Calculated properties

At the r2SCAN meta-GGA level, TaCuAl [I4mm] shows a formation energy of -0.21 eV per atom.
At the DFT (PBEsol) level, MgCd5S6 [Cm] (-3.6% biaxial strain in the (010) plane) (remark: doubtful) shows a mean electronic relative permittivity of 5.915 and a long-wavelength refractive index (mean over directions) of 2.432.
At the DFT (PBEsol) level, CdZn3S4 [P-4m2] shows a volume of 20.5 Å³ per atom.
At the DFT (PBEsol) level, TiTa₂N [P4/nmm] (using the TiV₂N cell parameters) shows a resistivity from phonons at 300 K (in the basal plane) of 12.15 μΩ cm, a resistivity from phonons at 300 K (along c) of 34.24 μΩ cm, an electron-phonon coupling constant λ of 0.488 and an electrons' mean free path at 300 K of 6.570 nm.
According to MS-B86bl, rock-salt titanium monocarbide [Fm3̄m] (uniaxial strain ∥ [110]: +1.5%, transverse dimensions constant) has a density of states within about 0.2 eV of the Fermi level of 0.136 states/eV per atom, an energy relative to the unstrained cell of 3.154 meV/atom and a uniaxial stress, positive in tension of 7.097 GPa.
At the HSE06 hybrid DFT level, Mg2Cd3S5 [R3m] (+0.75% biaxial strain in the (0001) plane) shows a calculated band gap of 2.69 eV.
According to PET-OMat-S (machine-learned potential), Cu2GaAlSe3S [P1] has a formation energy of -0.58 eV per atom.
According to rev-vdW-DF2, ZrRu₃B [Pm3̄m] has a lowest optical phonon at the zone centre (negative if imaginary) of 140.8 cm⁻¹.
According to r2SCAN+D3(BJ), TiPt₂Se₄Te₂ [P3̄m1] (+1% strain applied along the [112̄0] axis) has a lattice constant a of 3.791 Å, a lattice constant c of 16.52 Å, a density of 8.098 g/cm³, a mean distance to the nearest neighbour of 2.583 Å, a shortest distance from Pt to its first shell of neighbours of 2.545 Å and a longest distance from Pt to its first shell of neighbours of 2.629 Å.
At the HSE06 hybrid DFT level, LiCu₂SbS₄ [I4̄] shows a formation energy of -0.52 eV per atom.
At the DFT (PBEsol) level, Co₄P₄Se₃S [R3] shows a bulk modulus of 164 GPa.
At the HSE06 hybrid DFT level, BaSrAg₂S₂Se [Cm] shows a calculated band gap of 1.89 eV.